DFT results

crystal  space group  system  theory  remark  result
HfZrMoRh  P4mm  neutral Hf vacancy, 32-atom cell, from the pure elements  r²SCAN  -  formation energy E_f 4.43 eV
(10-10)-oriented Bi2AuMg6 surface  P-62m, hexagonal  13.2 Å thin film  GGA-PBEsol  -  density of electronic states g(E) within roughly 0.2 eV on either side of the Fermi level 0.188 states/eV per atom
RuCu2Al6  P-3m1  Ag substituting for Cu, 1 in 8  MGGAC  -  density of electronic states g(E) within roughly 0.4 eV on either side of the Fermi level 0.357 states/eV per atom
ScSb  P6_3/mmc, hexagonal  -  HSE03  doubtful  density of electronic states g(E) within roughly 0.4 eV on either side of the Fermi level 0.132 states/eV per atom
Ni2Co  C2/c, monoclinic  -  GGA-PBEsol  -  density of electronic states g(E) within roughly 0.2 eV on either side of the Fermi level 1.097 states/eV per atom; degree of spin polarisation around E_F -71.69 %; VRH shear modulus G 118.5 GPa; Hill-averaged Young's modulus 304.3 GPa; largest local magnetic moment (spin contribution) 1.727 μ_B; VRH Poisson's ratio 0.284
La6Ba2Te3S5  Imm2, orthorhombic  -  r²SCAN  -  density of electronic states g(E) within roughly 0.4 eV on either side of the Fermi level 0.491 states/eV per atom
BaAlP2O8  P-3m1  -  AM05  -  density of electronic states g(E) within roughly 0.4 eV on either side of the Fermi level 0.505 states/eV per atom
WTiSi  Pnma, orthorhombic  neutral V_{Ti}, 24-atom supercell, elemental reference states  HSE  doubtful: it includes the strain energy of another functional's geometry  formation energy E_f 3.93 eV
GaPd2Sr  P6_3/mmc, hexagonal  neutral V_{Sr}, 32 atoms/cell  r²SCAN  -  density of electronic states g(E) within roughly 0.4 eV on either side of the Fermi level 0.418 states/eV per atom
Zn6AuPd2  P-62m, hexagonal  neutral Pd_{Zn} (12-fold site), 27-atom supercell, elemental reference states  WC  doubtful: it includes the strain energy of another functional's geometry  formation energy E_f -0.44 eV
Nb3Hf4C7  C2/m, monoclinic  -  rev-vdW-DF2  -  computed bandgap energy 0.00 eV
Al3Zn9Mo2  P-3m1, trigonal  neutral Al_{Mo}, 42 atoms/cell  HSE  -  density of electronic states g(E) within roughly 0.4 eV on either side of the Fermi level 0.188 states/eV per atom
Al8C3N4  R-3m, rhombohedral  Ta_{Al} (next to 3 C), substitution level 1/24  GGA-PBEsol  -  density of electronic states g(E) within roughly 0.4 eV on either side of the Fermi level 0.119 states/eV per atom
FeZr6Sb2  P31m, trigonal  Hf_{Zr} (14-fold site), substitution level 1/18  SevenNet-l3i5 (machine-learned potential)  -  substitutional energy 0.00 eV
NbTa5As3P3  P3m1, trigonal  neutral O_{i}, 36-atom supercell, elemental reference states  r²SCAN  -  formation energy E_f -2.30 eV
Au7Ag6  R-3m  (10-11) surface, 9.3 Å film  GGA-PBEsol  -  surface energy γ 0.91 J m-2
Ni12VSb3  P4/mmm, tetragonal  -  HSE  -  density of electronic states g(E) within roughly 0.4 eV on either side of the Fermi level 0.497 states/eV per atom
Zn2Ca5Sb  Fmmm, orthorhombic  neutral V_{Zn} (site 1 of 2), 32-atom supercell, elemental reference states  LDA  doubtful: it includes the strain energy of another functional's geometry  formation energy E_f 0.89 eV
Cd3Zn2Se4Te  Imm2  neutral Te-on-Cd antisite (next to 2 Se and 2 Te), 30-atom cell  mTASK  doubtful: the moment doesn't fit the electron count, so bands are partly filled on this k-mesh  computed largest eigenvalue gap in the neighborhood of the Fermi level 0.340 eV; computed occupied-unoccupied gap 0.000 eV
MgLa2SnO6  R-3  Zr substituting for La, 1 in 6  r²SCAN  -  substitutional energy 2.68 eV
Hg3Zn2Se2Te3  Cm  (010) surface, 4.3 Å film  r²SCAN  -  conduction band minimum below the vacuum level 3.59 eV
(100)-oriented Pb5Ba3 surface  Cmcm, orthorhombic  11.1 Å thin film  r²SCAN  -  surface energy γ 0.50 J m-2
PdLaGeN  P4/nmm, tetragonal  -  PET-MAD-S 1.6 (machine-learned potential)  -  min. optical phonon freq. at Γ (imag. as negative) 67.94 cm-1
Al2NbHf3C2  P3m1, trigonal  neutral C_{i}, 32-atom supercell, elemental reference states  r²SCAN  -  formation energy E_f 1.11 eV